First-principles data

Mn3B2 (101) in P4/mbm, 3.8-Å-thick slab by PBEsol (remark: doubtful) → mean nearest-neighbour distance 1.971 Å, slab thickness d between the centres of the outermost atoms 3.231 Å, minimum atomic pair distance r_min 1.765 Å
LiC6 in P6/mmm, (10-10) surface, 7.5 Å film by WC (remark: doubtful: it includes the strain energy of another functional's geometry) → surface energy 4.27 J m⁻²
Mg2ZnO3, slab model of the (001) surface, roughly 13 Å in thickness, corresponding to a {100} face of the cubic parent by BLYP → E_vac − E_CBM 2.95 eV
Ba2ScTaO6 in P4/mmm, neutral Sc(Ta), supercell size: 40 atoms, reference: pure elements by HSE06 (remark: doubtful: it includes the strain energy of another functional's geometry) → formation enthalpy 4.89 eV
PdAg4Zn5 (101) in P4/mmm, 6.0-Å-thick slab by mBEEF → mean density of states in a window of roughly ±0.2 eV centred on EF 0.359 states/eV per atom
KNaLiRhH6 in F-43m by PBEsol → G_VRH 24.84 GPa, modulus of elasticity (Hill average) 61.10 GPa, ω_max(Γ) of the simulation cell 1861 cm^-1, mixing energy relative to Na2LiRhH6 and K2LiRhH6 in the Fm-3m structure 12.91 meV/atom, ν_VRH 0.230, isotropic aggregate VP 5.015 km s⁻¹
CsNaPbF6 in P312, neutral F interstitial, 27-atom cell, from the pure elements by AM05 (remark: doubtful: it includes the strain energy of another functional's geometry) → formation enthalpy 0.43 eV
Ag3O in P-31m, neutral Ag vacancy, 24-atom cell by r²SCAN → largest host-atom relaxation distance 0.119 Å